First-principles data

Task: estimate the r²SCAN result for Rh2CuSn4 [R-3m].
Answer: rhodium electric field gradient (Vzz) -4.51 ×10²¹ V/m², Rh-site field-gradient asymmetry parameter 0.00, copper electric field gradient (Vzz) -7.03 ×10²¹ V/m², Cu-site field-gradient asymmetry parameter 0.00, magnitude of e²qQ/h at the Cu site 37.4 MHz and position of the highest-frequency peak in the copper NQR spectrum 18.7 MHz

Task: estimate the r²SCAN result for monoclinic Rb2Mg3F8 [C2/m, #12].
Answer: rubidium electric field gradient (Vzz) -8.59 ×10²¹ V/m², Rb-site field-gradient asymmetry parameter 0.35, magnitude of e²qQ/h at the Rb site 27.7 MHz and position of the highest-frequency peak in the rubidium NQR spectrum 14.1 MHz

Q: What does r²SCAN give for LaCu4Zn8 [I4/mmm]?
A: The lanthanum electric field gradient (Vzz) is 10.8 ×10²¹ V/m², the La-site field-gradient asymmetry parameter is 0.00, the magnitude of e²qQ/h at the La site is 53.9 MHz, the position of the highest-frequency peak in the lanthanum NQR spectrum is 11.6 MHz, the copper electric field gradient (Vzz) is -1.92 ×10²¹ V/m² and the Cu-site field-gradient asymmetry parameter is 0.55.

Task: estimate the r²SCAN+rVV10 result for orthorhombic SBr3Cl [Pmn2_1, #31].
Answer: sulfur electric field gradient (Vzz) 18.0 ×10²¹ V/m², S-site field-gradient asymmetry parameter 0.88, magnitude of e²qQ/h at the S site 30.2 MHz, position of the highest-frequency peak in the sulfur NQR spectrum 16.9 MHz, chlorine electric field gradient (Vzz) 39.6 ×10²¹ V/m² and Cl-site field-gradient asymmetry parameter 0.06

Q: What does r²SCAN give for Ti3Nb3Al2 [Pmmm]?
A: The aluminum electric field gradient (Vzz) is -0.94 ×10²¹ V/m², the Al-site field-gradient asymmetry parameter is 0.33, the magnitude of e²qQ/h at the Al site is 3.33 MHz and the position of the highest-frequency peak in the aluminum NQR spectrum is 0.979 MHz.

Q: What does r²SCAN+rVV10 give for trigonal Pb2CdBr6 [P-3, #147]?
A: The lead electric field gradient (Vzz) is 0.82 ×10²¹ V/m², the Pb-site field-gradient asymmetry parameter is 0.00, the cadmium electric field gradient (Vzz) is 2.56 ×10²¹ V/m², the Cd-site field-gradient asymmetry parameter is 0.00, the bromine electric field gradient (Vzz) is 7.54 ×10²¹ V/m² and the Br-site field-gradient asymmetry parameter is 0.62.

Q: What does r²SCAN give for Sc3HfRh2 [Pmc21]?
A: The hafnium electric field gradient (Vzz) is -6.21 ×10²¹ V/m², the Hf-site field-gradient asymmetry parameter is 0.41, the magnitude of e²qQ/h at the Hf site is 506 MHz and the position of the highest-frequency peak in the hafnium NQR spectrum is 107 MHz.

Q: What does r²SCAN+rVV10 give for hexagonal Y6AlSb2 [P-62m, #189]?
A: The aluminum electric field gradient (Vzz) is -2.59 ×10²¹ V/m², the Al-site field-gradient asymmetry parameter is 0.00, the magnitude of e²qQ/h at the Al site is 9.18 MHz, the position of the highest-frequency peak in the aluminum NQR spectrum is 2.75 MHz, the antimony electric field gradient (Vzz) is 1.94 ×10²¹ V/m² and the Sb-site field-gradient asymmetry parameter is 0.00.